Computed values

atomic H adsorbed on Al/Rh-terminated RhAl(110) precovered with 5.9 Cl per nm², 1.01 nm² cell by rev-vdW-DF2 => shortest H–Rh bond length between adsorbate and surface 1.83 Å, shortest H–Al bond length between adsorbate and surface 1.86 Å